[PBEsol+DMFT] ZnRh2 [I4/mmm, tetragonal]: largest lasting moment of a d shell in the paramagnet = 0.161 μB, largest instantaneous moment of a d shell = 1.234 μB, mass enhancement of the quasiparticles = 1.256
[PBEsol+DMFT] Al3Fe5 [Im-3m, cubic]: largest lasting moment of a d shell in the paramagnet = 2.110 μB, largest instantaneous moment of a d shell = 2.467 μB
[PBEsol+DMFT] Co8Si [I4/mmm, tetragonal], (110)-oriented surface, 10.4 Å slab: largest lasting moment of a d shell in the paramagnet = 1.377 μB, largest instantaneous moment of a d shell = 1.775 μB, mass enhancement of the quasiparticles = 3.337
[PBEsol+DMFT] Ga2CrSb2 [Ibam, orthorhombic], (010)-oriented surface, 11.7 Å slab: largest lasting moment of a d shell in the paramagnet = 2.236 μB, largest instantaneous moment of a d shell = 2.805 μB
[PBEsol+DMFT] PdS [P63/mmc]: largest lasting moment of a d shell in the paramagnet = 0.073 μB, largest instantaneous moment of a d shell = 0.931 μB, mass enhancement of the quasiparticles = 1.123
[PBEsol+DMFT] Pd8Si2S [C2/m, monoclinic], (110)-oriented surface, 7.6 Å slab: largest lasting moment of a d shell in the paramagnet = 0.027 μB, largest instantaneous moment of a d shell = 0.739 μB, mass enhancement of the quasiparticles = 1.036
[PBEsol+DMFT] Ni4Mn3Fe [I4/mmm]: largest lasting moment of a d shell in the paramagnet = 3.470 μB, largest instantaneous moment of a d shell = 3.637 μB
[PBEsol+DMFT] WC-type niobium nitride, tin substitutional on niobium (Sn_Nb), 1 out of 18: largest lasting moment of a d shell in the paramagnet = 0.068 μB, largest instantaneous moment of a d shell = 1.575 μB
[PBEsol+DMFT] Heusler AlCo2Ti [Fm-3m, cubic]: largest lasting moment of a d shell in the paramagnet = 0.358 μB, largest instantaneous moment of a d shell = 1.582 μB
[PBEsol+DMFT] ZnRuMn2N [P4/mmm, tetragonal], indium substitutional on zinc (In_Zn), 1 out of 8: largest lasting moment of a d shell in the paramagnet = 2.397 μB, largest instantaneous moment of a d shell = 2.886 μB
[PBEsol+DMFT] Ti4Zr2HfN7 [R3m, rhombohedral]: largest lasting moment of a d shell in the paramagnet = 0.124 μB, largest instantaneous moment of a d shell = 1.437 μB
[PBEsol+DMFT] Heusler Co2MnGa [Fm-3m], Cd substituting for Mn, 1 in 8: largest lasting moment of a d shell in the paramagnet = 3.331 μB, largest instantaneous moment of a d shell = 3.537 μB